Be4Se3O (P-43m), +2% uniaxial strain along [110], other dimensions held; N12; energy relative to the unstrained cell 3.220 meV/atom; uniaxial stress, positive in tension 3.976 GPa
SrHfO₃ (#63), (001) biaxial strain, ε = -1%; PET-MAD-S 1.6+D3(BJ) (machine-learned potential); energy relative to the unstrained cell 2.457 meV/atom; mean in-plane stress, positive in tension -2.910 GPa